According to MACE-MPA-0 (machine-learned potential), a 2D sheet of BiSbTe₃ has a mean 2D Young's modulus of 43.95 N/m.